When Ba₂MgAsP (#36) is calculated with r2SCAN+rVV10, the vibrational Helmholtz free energy at 50 K is 26 meV atom⁻¹, the vibrational Helmholtz free energy at 100 K is 21 meV atom⁻¹, the vibrational Helmholtz free energy at 200 K is -2 meV atom⁻¹, the vibrational Helmholtz free energy at 298 K is -36 meV atom⁻¹, the vibrational Helmholtz free energy at 600 K is -183 meV atom⁻¹ and the vibrational Helmholtz free energy at 1000 K is -439 meV atom⁻¹.
We ran r2SCAN+rVV10 on NaLiTe (#62) (300 K) and found that its 50% thermal conductivity accumulation frequency is 43 cm^-1 and its 90% thermal conductivity accumulation frequency is 84 cm^-1.
We ran r2SCAN+U and HSE06 on Ba₃MnSb₂O₉ (#15) and found that its optical permittivity ε_opt is 3.81, its ionic permittivity is 16.0, its refractive index is 1.95, its Δn is 0.036, its reflectivity below the band gap is 0.104 and its electronic dipole polarizability is 25.6 Å³ per formula unit.
We ran r²SCAN on BaSrCu2O4 (Amm2) and found that its Ba a-axis RMS displacement at 298 K is 0.079 angstrom, its b-axis RMS displacement of Ba at 298 K is 0.084 angstrom, its Ba c-axis RMS displacement at 298 K is 0.080 angstrom, its Sr a-axis RMS displacement at 298 K is 0.092 angstrom, its b-axis RMS displacement of Sr at 298 K is 0.096 angstrom and its Sr c-axis RMS displacement at 298 K is 0.085 angstrom.
When BiAsO4 (P21/c) is calculated with r²SCAN, the Bi RMS displacement per axis at 298 K is 0.094 angstrom, the As RMS displacement per axis at 298 K is 0.074 angstrom and the O RMS displacement per axis at 298 K is 0.105 angstrom.
We ran r2SCAN+rVV10 on Bi₂Te₂S (#160) (300 K) and found that its median mean free path of heat-carrying phonons is 19 nm, its median group velocity of heat-carrying phonons is 1.3 km s⁻¹ and its median phonon scattering time for heat-carrying modes is 14 ps.
When TlNdS₂ (#166) is calculated with r2SCAN and r2SCAN+rVV10, the optical permittivity ε_opt is 6.67, the ionic permittivity is 15.2, the refractive index is 2.58, the Δn is 0.048, the reflectivity below the band gap is 0.195 and the electronic dipole polarizability is 17.3 Å³ per formula unit.
We ran r²SCAN on HfZrC₂ (#123) (600 K) and found that its 50% thermal conductivity accumulation frequency is 129 cm^-1 and its 90% thermal conductivity accumulation frequency is 295 cm^-1.
We ran r²SCAN on Sr₂SmCu₂GaO₇ (#46) (remark: 4f levels left out) and found that its hull distance is 0.0 meV atom⁻¹, its D_calc is 6.17 g/cc and its total moment (4f moments not included) is 0.00 μB per formula unit.
We ran r²SCAN on LuCuO₂ (#166) and found that its formation energy per atom is -2.57 eV atom⁻¹.
We ran HSE06 + spin-orbit coupling on AgZnGaTe3 (Cm) and found that its undoped Seebeck coefficient at 600 K in the density-of-states scattering model is -643 uV/K and its undoped Seebeck coefficient at 900 K in the density-of-states scattering model is -416 uV/K.
When SrPt₄As₆ (#15) is calculated with r²SCAN, the low-frequency dielectric constant is 25.7.
We ran r2SCAN+rVV10 on plutonium ditelluride (#129) and found that its DOS at EF with SOC is 0.95 per eV per atom.
We ran r²SCAN on TiSnO4 (I41md) and found that its max. EO coefficient rij is 4.49 pm/V, its maximum n³r is 57.5 pm/V and its largest n³r divided by the dielectric constant along the field is 0.77 pm/V.
We ran r2SCAN+rVV10 on Ag₄TiTe₄ (#121) (300 K) and found that its 50% thermal conductivity accumulation frequency is 16 cm^-1 and its 90% thermal conductivity accumulation frequency is 47 cm^-1.
When BaPbGeO₄ (#19) (300 K) is calculated with r²SCAN, the lattice thermal conductivity κL of an individual 100 nm crystallite along the a axis is 0.96 W m⁻¹ K⁻¹, the κL along b in a single 100 nm grain is 0.85 W m⁻¹ K⁻¹ and the c-axis lattice thermal conductivity of a single 100 nm grain is 1.1 W m⁻¹ K⁻¹.
When holes in NaI (Fm-3m) is calculated with HSE06 + spin-orbit coupling, the absolute Seebeck coefficient S(T = 900 K) at doping level N = 1e+18 cm⁻³ is 760 uV/K, the absolute Seebeck coefficient S(T = 900 K) at doping level N = 1e+19 cm⁻³ is 562 uV/K, the absolute Seebeck coefficient S(T = 900 K) at doping level N = 1e+20 cm⁻³ is 365 uV/K and the absolute Seebeck coefficient S(T = 900 K) at doping level N = 1e+21 cm⁻³ is 182 uV/K.
When potassium hypophosphite (#15) is calculated with r²SCAN, the avg. on-site spring constant k of K is 41 N/m, the avg. on-site spring constant k of H is 143 N/m, the avg. on-site spring constant k of P is 918 N/m and the avg. on-site spring constant k of O is 329 N/m.
We ran r²SCAN on trigonal yttrium oxyfluoride (600 K) and found that its lattice contribution to the thermal conductivity parallel to a is 4.2 W m⁻¹ K⁻¹, its lattice contribution to the b-axis thermal conductivity is 4.2 W m⁻¹ K⁻¹ and its c-axis lattice thermal conductivity is 3.0 W m⁻¹ K⁻¹.
We ran r²SCAN on Li₈PtO₆ (#148) and found that its average volume per atom is 8.4 Å³ per atom.
When RuSn₂ (#140) (300 K) is calculated with r²SCAN (remark: metallic, and in good metals electrons carry most of the heat; the lattice part leaves out scattering by electrons, so may be too high), the electronic heat conductivity λe at 300 K by the Wiedemann–Franz–Lorenz law is 38 W m⁻¹ K⁻¹, the lattice thermal conductivity is 2.5 W m⁻¹ K⁻¹, the isotopically pure lattice thermal conductivity is 2.5 W m⁻¹ K⁻¹, the polycrystalline lattice thermal conductivity (100 nm grain size) is 1.9 W m⁻¹ K⁻¹, the thermal diffusivity due to phonons is 1.2 mm²/s, the heat capacity at constant volume (Cv) is 2.05 MJ/(m³ K) and the heat-capacity-weighted relative anharmonic linewidth (% of phonon frequency) is 3.9.
We ran r2SCAN+rVV10 on BiCO₃ (#166) and found that its gravimetric heat capacity at constant volume (298 K) is 0.306 J g⁻¹ K⁻¹.
We ran HSE06 + spin-orbit coupling on hole-type charge carriers in silver sulfite (#14) and found that its absolute Seebeck coefficient S(T = 900 K) at doping level N = 1e+18 cm⁻³ is 753 uV/K, its absolute Seebeck coefficient S(T = 900 K) at doping level N = 1e+19 cm⁻³ is 554 uV/K, its absolute Seebeck coefficient S(T = 900 K) at doping level N = 1e+20 cm⁻³ is 357 uV/K and its absolute Seebeck coefficient S(T = 900 K) at doping level N = 1e+21 cm⁻³ is 167 uV/K.
We ran r²SCAN on CaTm₂S₄ (#62) and found that its S a-axis RMS displacement at 298 K is 0.085 angstrom, its b-axis RMS displacement of S at 298 K is 0.082 angstrom and its S c-axis RMS displacement at 298 K is 0.089 angstrom.